DFT results

post-aragonite SrCO3 (space group Pmmn) was studied in revTPSS (remark: doubtful: it includes the strain energy of another functional's geometry), where its enthalpy of formation equals -2.20 eV atom⁻¹. As measured, SrCO3 (Pnma) has a formation enthalpy of -1220.1 kJ/mol (298 K).
LaPd2Al (space group R-3m) was studied in MS2, where its enthalpy of formation equals -0.85 eV atom⁻¹.
ordered GaSb0.2As0.8 (space group I-4m2) was studied in HSE06, where its enthalpy of formation equals -0.40 eV atom⁻¹.
CdCN2 (space group R-3m) was studied in LDA, where its enthalpy of formation equals 1.34 eV atom⁻¹.
KCuI2 (space group I-42d) was studied in HSE06, where its enthalpy of formation equals -1.01 eV atom⁻¹.
Mo2BP (space group P6_3/mmc) was studied in HSE06, where its enthalpy of formation equals -0.43 eV atom⁻¹.
ZrAuAl (space group P6_3mc) was studied in LDA, where its enthalpy of formation equals -0.70 eV atom⁻¹.
BaIrNiAs2 (space group I-4m2) was studied in AM05, where its enthalpy of formation equals -0.61 eV atom⁻¹.
RuAl2 (space group Fddd) was studied in LDA, where its enthalpy of formation equals -0.69 eV atom⁻¹.
Within MS0, WV3S6Te2 (space group P3m1) (remark: doubtful: it includes the strain energy of another functional's geometry) is found to have an enthalpy of formation of -0.70 eV atom⁻¹.
Within r2SCAN+D3(BJ), Pt2ZrTiS4Se4 (space group C2/m) is found to have an enthalpy of formation of -0.93 eV atom⁻¹.
Within r2SCAN-L, Au2CuAl (space group Cmmm) (remark: doubtful: it includes the strain energy of another functional's geometry) is found to have an enthalpy of formation of -0.18 eV atom⁻¹.
SrRu2SiP (space group I4mm) was studied in r2SCAN, where its enthalpy of formation equals -0.90 eV atom⁻¹.
Rb2PdTeSe (space group Imm2) was studied in PBEsol, where its enthalpy of formation equals -0.83 eV atom⁻¹.
Within r2SCAN-L, YPd2AgGa2 (space group P-3m1) is found to have an enthalpy of formation of -0.62 eV atom⁻¹.
Ba2Ag2AsSb (space group P-6m2) was studied in r2SCAN+SOC, where its enthalpy of formation equals -0.93 eV atom⁻¹.
Within r2SCAN, Mg2CdZnO4 (space group R3m) is found to have an enthalpy of formation of -2.18 eV atom⁻¹.
Within r2SCAN+rVV10, Al4Te2SeS (space group R3m) is found to have an enthalpy of formation of -0.63 eV atom⁻¹.
Within PBEsol, SrMgGaAl2 (space group Imm2) is found to have an enthalpy of formation of -0.30 eV atom⁻¹.
Within PET-OMat-S (machine-learned potential), In4N3As (space group Pmm2) is found to have an enthalpy of formation of 0.09 eV atom⁻¹.
Cu2CdSnTe4 (space group I-42m) was studied in vdW-DF2, where its enthalpy of formation equals -0.24 eV atom⁻¹.
Within PBEsol, ordered Mg0.2Cd0.8Se (space group I-4m2) is found to have an enthalpy of formation of -0.70 eV atom⁻¹.
Within r2SCAN+D3(BJ)-ATM, BaCu2TiO3Se (space group P1) is found to have an enthalpy of formation of -1.94 eV atom⁻¹.
Within N12, HfWSn (space group I4/mmm) is found to have an enthalpy of formation of -0.14 eV atom⁻¹.